Ca4RhAg3 [R-3m] by HSEsol → theoretical band gap 0.00 eV
GaAl2PSb2 [No. 156], P_Sb (q = 0) (next to 3 Al and 1 Ga), 54-atom host supercell by MS-PBEl → theoretical gap between filled and empty levels 0.000 eV
HfZr2TiTe8 [P2/m], Sb substituting for Te (next to 1 Ti and 2 Zr), 1 in 16 by r²SCAN (remark: doubtful: it includes the strain energy of another functional's geometry) → substitution energy 1.38 eV
ScPdAu4 [C2/m], (010) surface, 17.3 Å film by v2-sregTM → work function 4.82 eV
Au2CuSn [R3m], Zn substituting for Au (11-fold site), 3.85% Zn by HISS (remark: doubtful) → density of states within about 0.4 eV of the Fermi level 0.226 states/eV per atom
VWCr2 [No. 123], Mo_W, 1 in every 8 substituted by HSE → density of states within about 0.4 eV of the Fermi level 0.487 states/eV per atom
Ni3Bi2Te2 [No. 12] by PET-OMat-S (machine-learned potential) → lowest optical phonon at the zone centre (negative if imaginary) 54.76 cm⁻¹
Ge8SSe2Te5 [No. 1], Bi_Te (site 1 of 5), 1 in every 10 substituted by HSE (remark: doubtful: the cells may differ in a second way, such as a distortion that only some of them made, so their differences needn't come from the stated change) → theoretical widest gap near the Fermi level 0.375 eV
Sc2Te3 [No. 71], (010) facet, film thickness 14.4 Å by PET-OMAD-S+D3(BJ) (machine-learned potential) → surface energy 0.69 J/m2
MgCd2S2Se [No. 44], (100) facet, film thickness 10.4 Å by PBEsol+D3 → electron affinity 4.23 eV
pyrite-type SiN2, (001) facet, film thickness 8.9 Å by HSEsol → electron affinity 1.94 eV
TiTa4Mo5 [No. 123], (110) facet, film thickness 6.8 Å by GGA-PBEsol → work function 4.76 eV